First-principles data

Formula	Symmetry	Method	Remark	ΔH_mix relative to HfGa3 (I4/mmm) and HfAl3 (I4/mmm) [meV/atom]
Hf2Al5Ga	C222, no. 21	HSE	doubtful: it includes the strain energy of another functional's geometry	3.244
HfAl2Ga	F222	HSE	doubtful: it includes the strain energy of another functional's geometry	5.545